Within DFT-PBE, Pd9Te8 [Fm-3m] is found to have a volume of 24.9 Å³/atom.